DFT results

| compound | system | theory | shortest bond from adsorbate I to surface Si [Å] | shortest bond from adsorbate I to surface Mo [Å] |
|---|---|---|---|---|
| I_ad on the Si-terminated Mo₃Si(110) slab already bearing 3.0 CO adsorbates per nm² | slab cell with a surface area of 1.35 nm² | rev-vdW-DF2 | 2.69 | 2.93 |